Calculated properties

Calculations on orthorhombic NbPSe (space group Immm) with DFT-PBE yield a net magnetic moment of 0.0 μB per atom.
Calculations on monoclinic O8PbSi2Zr (space group P2/c) with r2SCAN+rVV10 yield a net magnetic moment of 0.0 μB per atom.
Calculations on cubic ytterbium (Yb) (space group Fm-3m) with r2SCAN+rVV10 yield a net magnetic moment of 0.0 μB per atom.
With DFT (r2SCAN), we obtain for hexagonal B4HfRh3 (space group P63/m) a net magnetic moment of 0.0 μB per atom.
Calculations on cubic IrLa2Ni (space group Fm-3m) with DFT (r2SCAN) yield a net magnetic moment of 0.0 μB per atom.
With DFT (r2SCAN), we obtain for hexagonal ordered Na0.5Li0.5O (space group P63/mmc) a net magnetic moment of 0.0 μB per atom.
With DFT (r2SCAN), we obtain for rhombohedral CaO6Sr2Te (space group R-3) a net magnetic moment of 0.0 μB per atom.
With DFT (r2SCAN), we obtain for cubic Ir2Sr (space group Fd-3m) a net magnetic moment of 0.2 μB per atom.